Calculated properties

- amorphous SiO2 with 4.1×10¹⁴ OH/cm², tricarbonyl(1,3-cyclohexadiene)ruthenium adsorbed on a full inhibitor layer of butylphosphonic acid (bound by BuPO3H2 + OH* → PC4H10O3* + H2O; 3.4 per nm²), surface cell area 1.45 nm², p = 10 Pa: transition-state theory on rev-vdW-DF2//r²SCAN+rVV10 (remark: not checked against measurements; one patch of a glass that a learned potential made; the slab has a lower form; with estimated vibrations) log10 of the equilibrium fractional coverage by the intact molecule at 250 °C, ignoring reactions -9.5
- pristine W(110), H2 adsorbed on a full inhibitor layer of acetic acid (bound by AcOH → C2H3O2* + ½ H2; 7.4 per nm²), surface cell area 1.48 nm², p = 10 Pa: transition-state theory on rev-vdW-DF2//r²SCAN+rVV10 (remark: r2SCAN+rVV10 missed its lab check on layers' densities and losses) log10 of the equilibrium fractional coverage by the intact molecule at 250 °C, ignoring reactions -7.3